Computed values

formula, system, method, remark, result
SiO2(101) (α-cristobalite) with a surface hydroxyl density of 4.9 nm⁻² in the form of single silanols, "etch step (*CH2)2(*O)SiF + H(g) → (*CH2)(*O)SiHF + *CH2• (H• breaking the Si-C back bond, from the Si side; CH2 in place of two of the site's O neighbours), surface unit cell of 1.63 nm²", transition-state theory on r2SCAN+rVV10, this method missed its lab check on barriers; semilocal DFT tends to lower or remove radicals' barriers, "log10 of the rate in s⁻¹ at which a free site reacts over the barrier with the gas at 1 Torr, 25 °C -6.4; log10 of the rate in s⁻¹ at which a free site reacts over the barrier with the gas at 1 Torr, 250 °C -1.7; log10 of the rate in s⁻¹ at which a free site reacts over the barrier with the gas at 1 Torr, 600 °C 0.7"
"unpassivated, adsorbate-free Si(001) surface, 2×1", "reaction GeH4(g) → GeH3* + H* (dissociative adsorption; GeH3 goes to the P atom and H to the Si atom) at the two atoms of one dimer (bare Si and bare P), surface cell area 2.36 nm²", transition-state theory on RPBE//r2SCAN+rVV10, r2SCAN+rVV10 missed its lab check on barriers, "decadic logarithm of the rate per available site in 1/s, from the gas phase over the barrier, at 1 Torr and 400 °C -1.5; decadic logarithm of the rate per available site in 1/s, from the gas phase over the barrier, at 1 Torr and 600 °C -0.4; decadic logarithm of the rate per available site in 1/s, from the gas phase over the barrier, at 1 Torr and 800 °C 0.3; decadic logarithm of the rate per available site in 1/s, from the gas phase over the barrier, at 1 Torr and 1000 °C 0.8"
β-Si3N4(0001) surface with 6.0 NH2/nm² and 6.0 NH/nm², "reaction N-SiH2(NEt2)* + NH2 → N-SiH(NEt2)* + NH3 (hydrogen abstraction by a radical; following N-H* + SiH2(NEt2)2 → N-SiH2(NEt2)* + HNEt2; the grafted Si is bonded to one NH of the surface), 1.50 nm² surface cell", transition-state theory on RPBE//r2SCAN+rVV10, not checked against measurements, decadic logarithm of the rate of passage over the barrier (s⁻¹ per empty site) starting from gas at 1 Torr and 100 °C 3.9; decadic logarithm of the rate of passage over the barrier (s⁻¹ per empty site) starting from gas at 1 Torr and 200 °C 3.8; decadic logarithm of the rate of passage over the barrier (s⁻¹ per empty site) starting from gas at 1 Torr and 300 °C 3.8; decadic logarithm of the rate of passage over the barrier (s⁻¹ per empty site) starting from gas at 1 Torr and 400 °C 3.8
H-covered AlN(0001)-(2×2) surface with N adatoms, "reaction Ga(CH3)3(g) + H* → Ga(CH3)2* + CH4(g) (exchange with a surface group; the molecule's C atom bonds to the surface group's H atom, and the rest of the molecule stays on the surface) at a surface N adatom, surface cell area 1.00 nm²", transition-state theory on RPBE//r2SCAN+rVV10, not checked against measurements; a higher saddle may lie on the way, "decadic logarithm of the rate per available site in 1/s, from the gas phase over the barrier, at 1 Torr and 1100 °C -4.7; decadic logarithm of the rate per available site in 1/s, from the gas phase over the barrier, at 1 Torr and 1350 °C -3.8; decadic logarithm of the rate per available site in 1/s, from the gas phase over the barrier, at 1 Torr and 1600 °C -3.1"
Ge(001) surface with a 2×1 surface unit cell and Cl termination, "reaction SiH4(g) + Cl* → H* + SiH3Cl(g) (exchange with a surface group; the two bonds swap partners) at a surface Ge atom, surface cell area 2.56 nm²", transition-state theory on ωB97M-V//r2SCAN+rVV10, not checked against measurements, "decadic logarithm of the rate per available site in 1/s, from the gas phase over the barrier, at 1 Torr and 300 °C -7.2; decadic logarithm of the rate per available site in 1/s, from the gas phase over the barrier, at 1 Torr and 400 °C -5.6; decadic logarithm of the rate per available site in 1/s, from the gas phase over the barrier, at 1 Torr and 500 °C -4.5"
"hydroxyl-terminated α-Al2O3(0001), 15.3 bridging OH per nm²", "reaction (O)2Al(OiPr)* + H2O → (O)2Al(OH)* + iPrOH (co-reactant's ligand exchange; following O-H* + AlMe2(OiPr) → O-AlMe(OiPr)* + CH4 and then O-H* + O-AlMe(OiPr)* → (O)2Al(OiPr)* + CH4; the grafted Al is bonded to one Al, two O and one OH of the surface), surface cell area 1.37 nm²", transition-state theory on RPBE//r2SCAN+rVV10, r2SCAN+rVV10 missed its lab check on barriers; the products lie above the transition state, "decadic logarithm of the rate per available site in 1/s, from the gas phase over the barrier, at 1 Torr and 100 °C -1.7; decadic logarithm of the rate per available site in 1/s, from the gas phase over the barrier, at 1 Torr and 200 °C -0.9; decadic logarithm of the rate per available site in 1/s, from the gas phase over the barrier, at 1 Torr and 300 °C -0.4; decadic logarithm of the rate per available site in 1/s, from the gas phase over the barrier, at 1 Torr and 400 °C 0.0; log10 of the rate coefficient in s⁻¹ for crossing the barrier out of the adsorbed state at 100 °C 7.4"
clean Si(001)-2×1, "reaction Ge2H6(g) → Ge2H5* + H* (dissociative adsorption; Ge2H5 goes to the Ge atom and H to the Si atom) at neighbouring atoms of two dimers in one row (bare Si and bare Ge), 2.36 nm² cell", transition-state theory on HSE06-D3(BJ)//r2SCAN+rVV10, r2SCAN+rVV10 missed its lab check on barriers, "decadic logarithm of the rate per available site in 1/s, from the gas phase over the barrier, at 1 Torr and 400 °C 4.2; decadic logarithm of the rate per available site in 1/s, from the gas phase over the barrier, at 1 Torr and 600 °C 3.5; decadic logarithm of the rate per available site in 1/s, from the gas phase over the barrier, at 1 Torr and 800 °C 3.1; decadic logarithm of the rate per available site in 1/s, from the gas phase over the barrier, at 1 Torr and 1000 °C 2.8; log10 of the rate coefficient in s⁻¹ for crossing the barrier out of the adsorbed state at 400 °C 9.0; log10 of the rate coefficient in s⁻¹ for crossing the barrier out of the adsorbed state at 600 °C 9.6"
"SiC (4H polytype, (0001) surface, one OH on every top Si)", "etch step (*C)3Si(OH) + HF(g) → (*C)2SiF(OH) + *CH (HF breaking the Si-C back bond), 0.98 nm² supercell", transition-state theory on HSE06-D3(BJ)//r2SCAN+rVV10 with a ωB97M-V cluster correction, r2SCAN+rVV10 missed its lab check on barriers; on the hexagonally stacked one of this polytype's two terraces, log base 10 of the number of barrier crossings per second per open site from the gas at 25 °C and 1 Torr -50.0; log base 10 of the number of barrier crossings per second per open site from the gas at 250 °C and 1 Torr -27.6; log base 10 of the number of barrier crossings per second per open site from the gas at 600 °C and 1 Torr -15.6; common logarithm of the rate coefficient in s⁻¹ for crossing the barrier from the adsorbed state at 25 °C -46.3; common logarithm of the rate coefficient in s⁻¹ for crossing the barrier from the adsorbed state at 250 °C -21.1; common logarithm of the rate coefficient in s⁻¹ for crossing the barrier from the adsorbed state at 600 °C -7.6
2×1-reconstructed Si(001) with all other surface sites terminated by Cl, "reaction PCl3(g) → PCl2* + Cl* (dissociative adsorption) at the two atoms of one dimer (bare Si and bare Si), 2.36 nm² surface cell", transition-state theory on rev-vdW-DF2//r2SCAN+rVV10, r2SCAN+rVV10 missed its lab check on barriers, decadic logarithm of the rate of passage over the barrier (s⁻¹ per empty site) starting from gas at 1 Torr and 1000 °C 4.3
HfF4(100) with one added HfF4 unit, "ligand transfer F* + SiCl4 → Cl* + SiFCl3, which hands Cl to the added Hf atom (originally bonded to 6 F), 1.52 nm² cell", transition-state theory on HSE06-D3(BJ)//r2SCAN+rVV10, r2SCAN+rVV10 missed its lab check on barriers, "log10 of the rate in s⁻¹ at which a free site reacts over the barrier with the gas at 1 Torr, 150 °C -2.2; log10 of the rate in s⁻¹ at which a free site reacts over the barrier with the gas at 1 Torr, 250 °C -1.8; log10 of the rate in s⁻¹ at which a free site reacts over the barrier with the gas at 1 Torr, 350 °C -1.5; log10 of the unimolecular rate constant in s⁻¹ at 150 °C, adsorbed state to transition state 3.3; log10 of the unimolecular rate constant in s⁻¹ at 250 °C, adsorbed state to transition state 4.8; log10 of the unimolecular rate constant in s⁻¹ at 350 °C, adsorbed state to transition state 5.9"
"a-InGaZnO4 surface, no adsorbates", "etch step CHF3(g) → CHF2 (on 1 O) + F (on 1 Ga) (CHF3 breaking its C-F bond), surface unit cell of 1.16 nm²", transition-state theory on RPBE//r2SCAN+rVV10, not checked against measurements; a lower path may exist; one patch of a glass that a learned potential made, "log10 of the rate in s⁻¹ at which a free site reacts over the barrier with the gas at 1 Torr, 25 °C -29.7; log10 of the rate in s⁻¹ at which a free site reacts over the barrier with the gas at 1 Torr, 250 °C -15.9; log10 of the rate in s⁻¹ at which a free site reacts over the barrier with the gas at 1 Torr, 600 °C -8.3"
"aminated monoclinic HfO2(001), with 3.8 bridging NH2 and 3.8 bridging OH per nm²", "reaction N-H* + MoO2Cl2 → N-MoO2Cl* + HCl (first ligand exchange), surface cell area 1.06 nm²", transition-state theory on RPBE//r2SCAN+rVV10, r2SCAN+rVV10 missed its lab check on barriers; a higher saddle may lie on the way; a lower path may exist; the products lie above the transition state, "decadic logarithm of the rate per available site in 1/s, from the gas phase over the barrier, at 1 Torr and 300 °C -9.4; decadic logarithm of the rate per available site in 1/s, from the gas phase over the barrier, at 1 Torr and 400 °C -7.8"
"clean Si(001)-2×1 with one As atom at the nearest top-layer site of the same type, not bonded to the site", "reaction Si2H6(g) → Si2H5* + H* (dissociative adsorption) at the two atoms of one dimer (bare Si and bare Si), surface cell area 2.36 nm²", transition-state theory on rev-vdW-DF2//r2SCAN+rVV10, r2SCAN+rVV10 missed its lab check on barriers, "decadic logarithm of the rate per available site in 1/s, from the gas phase over the barrier, at 1 Torr and 400 °C 3.1; decadic logarithm of the rate per available site in 1/s, from the gas phase over the barrier, at 1 Torr and 600 °C 2.7; decadic logarithm of the rate per available site in 1/s, from the gas phase over the barrier, at 1 Torr and 800 °C 2.5; decadic logarithm of the rate per available site in 1/s, from the gas phase over the barrier, at 1 Torr and 1000 °C 2.4; log10 of the rate coefficient in s⁻¹ for crossing the barrier out of the adsorbed state at 400 °C 9.8; log10 of the rate coefficient in s⁻¹ for crossing the barrier out of the adsorbed state at 600 °C 10.2"
"fluorinated ZnO(10-10) in the wurtzite structure, 11.9×10¹⁴ F/cm²", "ligand transfer F* + HI → I* + HF, which hands I to a top Zn atom (originally bonded to 4 F and 1 O), surface unit cell of 1.34 nm²", transition-state theory on HSE06-D3(BJ)//r2SCAN+rVV10, "r2SCAN+rVV10 missed its lab check on barriers; the surface is metastable, as it has a lower form", "log10 of the rate in s⁻¹ at which a free site reacts over the barrier with the gas at 1 Torr, 250 °C 4.6; log10 of the rate in s⁻¹ at which a free site reacts over the barrier with the gas at 1 Torr, 350 °C 4.2; log10 of the unimolecular rate constant in s⁻¹ at 150 °C, adsorbed state to transition state 11.3; log10 of the unimolecular rate constant in s⁻¹ at 250 °C, adsorbed state to transition state 11.4; log10 of the unimolecular rate constant in s⁻¹ at 350 °C, adsorbed state to transition state 11.5"
clean Re(0001), "etch step HF(g) → F (on 3 Re) + H (on 3 Re) (HF breaking its H-F bond), surface unit cell of 1.05 nm²", transition-state theory on rev-vdW-DF2//r2SCAN+rVV10, not checked against measurements, "log10 of the rate in s⁻¹ at which a free site reacts over the barrier with the gas at 1 Torr, 25 °C 4.5; log10 of the rate in s⁻¹ at which a free site reacts over the barrier with the gas at 1 Torr, 250 °C 3.9; log10 of the rate in s⁻¹ at which a free site reacts over the barrier with the gas at 1 Torr, 600 °C 3.7; log10 of the unimolecular rate constant in s⁻¹ at 25 °C, adsorbed state to transition state 10.1; log10 of the unimolecular rate constant in s⁻¹ at 250 °C, adsorbed state to transition state 10.9"